First-principles data

transition-state theory on optB88-vdW//r2SCAN+rVV10 (no better than guessing on published processes) gives the initial uptake of bis(ethylcyclopentadienyl)ruthenium with no inhibitor on bare cubic TaN(100), distorted versus methylated amorphous SiO2 (a model of SiOCH), with 2.8 Si-CH3 and 1.4 OH per nm² (at 10 Pa precursor) (remark: r2SCAN+rVV10 missed its lab check on sticking probabilities; first steps on ideal surfaces, not a film's selectivity; one patch of a glass that a learned potential made; the slab may have a lower form; this approach missed its lab check on selectivity; uptake on SiOCH may be too high; uptake on TaN(100) may be too high) a base-10 logarithm of the TaN(100)-to-SiOCH uptake rate ratio at 250 °C of 11.5 and a base-10 logarithm of the TaN(100)-to-SiOCH uptake rate ratio at 350 °C of 8.9.
transition-state theory on r2SCAN+rVV10 predicts that HfCl4 adsorbed on a full inhibitor layer of acetic acid (bound by AcOH + OH* → C2H3O2* + H2O; 4.5 per nm²) on hydroxylated m-ZrO$_{2}$(-111) slab carrying 4.5 bridging OH per nm² (cell footprint 1.33 nm², gas pressure set to 10 Pa) (remark: not checked against measurements; the adsorbed precursor has a lower state, perhaps behind a barrier; with estimated vibrations) has a log10(θ) at adsorption-desorption equilibrium for the intact molecule, 250 °C, reactions ignored of 0.0.